We ran r2SCAN on Ca4As2Te in I-42d and found that its shear modulus is 28 GPa and its tensile modulus is 69 GPa.
We ran r2SCAN on ErFe4Si2 in Pnnm and found that its shear modulus is 77 GPa and its tensile modulus is 195 GPa.
When Ni3Co3C in P-31m is calculated with r2SCAN, the shear modulus is 65 GPa and the tensile modulus is 177 GPa.
When B2 ZnRh is calculated with r2SCAN, the shear modulus is 84 GPa and the tensile modulus is 220 GPa.
We ran r2SCAN on NiCuO3 in R3c and found that its shear modulus is 100 GPa and its tensile modulus is 261 GPa.
We ran r²SCAN+U on VMgO3 in Imma and found that its shear modulus is 54 GPa and its tensile modulus is 140 GPa.
When Zr4Y2O11 in Cm is calculated with r2SCAN, the shear modulus is 97 GPa and the tensile modulus is 251 GPa. Measurements on (ZrO2)0.8(Y2O3)0.2 (alloy, cubic, Fm-3m) find a Young's modulus of 185 GPa (single crystal, 293 K, static modulus, after annealing).
When PdNi3H in Pm-3m is calculated with PBEsol, the shear modulus is 81 GPa and the tensile modulus is 215 GPa.
When Mn2Bi2O3S2 in I4/mmm is calculated with r²SCAN+rVV10, the shear modulus is 44 GPa and the tensile modulus is 114 GPa.
When ReMo4WC6 in P-62m is calculated with r2SCAN, the shear modulus is 285.4 GPa and the tensile modulus is 687 GPa.
When InAuZn2O4 in P6_3/mmc is calculated with r2SCAN, the shear modulus is 39 GPa and the tensile modulus is 107 GPa.
We ran r²SCAN+rVV10 on Mo6SrSe6 in P-6 and found that its shear modulus is 30 GPa and its tensile modulus is 75 GPa.
When IrLi4O4 in P2/c is calculated with r2SCAN, the shear modulus is 35 GPa and the tensile modulus is 93 GPa.
We ran r2SCAN on AgLi2AsS4 in I-4 and found that its shear modulus is 14 GPa and its tensile modulus is 38 GPa.
We ran r2SCAN on SrO2 in P1 and found that its shear modulus is 33 GPa and its tensile modulus is 85 GPa.
When MoMnLiO4F in Cc is calculated with r2SCAN, the shear modulus is 21 GPa and the tensile modulus is 53 GPa.
When WCu3O6 in Pa-3 is calculated with r²SCAN+U, the shear modulus is 58 GPa and the tensile modulus is 153 GPa.
We ran r2SCAN on W3Te in P4/nmm and found that its shear modulus is 42 GPa and its tensile modulus is 104 GPa.
We ran r²SCAN+D4 on C14H6N6Se in P-1 and found that its shear modulus is 7 GPa and its tensile modulus is 17 GPa.
We ran r²SCAN+rVV10 on Sn2PO4Cl in P2_1 and found that its shear modulus is 14 GPa and its tensile modulus is 34 GPa.
We ran r2SCAN on Mo6ZnN6 in Fm-3m and found that its shear modulus is 171 GPa and its tensile modulus is 435 GPa.
When MoIrO6 in Pn-3 is calculated with r²SCAN+U, the shear modulus is 87 GPa and the tensile modulus is 168 GPa.
When NH4Mo2F13 in P1 is calculated with r²SCAN+rVV10, the shear modulus is 6 GPa and the tensile modulus is 17 GPa.
We ran r²SCAN+U on GaIn3Fe2CoO10 in R3m and found that its shear modulus is 68 GPa and its tensile modulus is 182 GPa.